## Ce1 La1 N4 Y2 [P2/m, monoclinic]
r2SCAN results
distance between the nearest yttrium and nitrogen atoms: 2.46 Å
distance between the nearest cerium and nitrogen atoms: 2.52 Å
distance between the nearest lanthanum and nitrogen atoms: 2.58 Å

## Co1 Ni1 [C2/m, monoclinic]
r2SCAN results
plasma frequency: 6.91 eV
square root of the mean-square Fermi velocity: 5.03 ×10⁵ m/s
ρ0 × λ: 6.83 ×10⁻¹⁶ Ω m²
ħω_p,min: 6.61 eV
ωp,max: 7.45 eV
ρλ along the most favorable axis: 5.71 ×10⁻¹⁶ Ω m²